Simulation summary

an extra Mo atom in amorphous Ta3N5, charge 0, mean over cells' lowest sites by r²SCAN (remark: this method missed its lab check; a learned potential made the glass; charge or spin leaves the guest in some cells) => d_min(Mo–X), X = any neighbouring atom 2.02 angstrom